Simulation summary

LaAuZn2Si (Imm2, no. 44) was studied in PET-MAD-S 1.6 (machine-learned potential), where its arithmetic mean of the Voigt and Reuss shear moduli equals 40.50 GPa, its Hill Young's modulus EH equals 105.5 GPa, its Hill-averaged Poisson ratio equals 0.302, its speed of sound (longitudinal, polycrystalline) equals 4.077 km/s, its S-wave velocity of the polycrystalline material equals 2.171 km/s and its elastic-constant Debye temperature TD equals 270.1 K.

Zr2ZnAl (Pmmm) was studied in DFT (LDA) (remark: without LO-TO splitting), where its highest optical phonon frequency at Γ equals 300 cm^-1.

Within r2SCAN+rVV10, MoWTe4 (P-6m2) (remark: doubtful) is found to have an effective mass of electrons of 0.48 m0.

C16H14IN3S2 (P1, no. 1) (at p = 3 GPa) was studied in r2SCAN+D3(BJ)-ATM, where its effective mass of electrons equals 2.91 m0.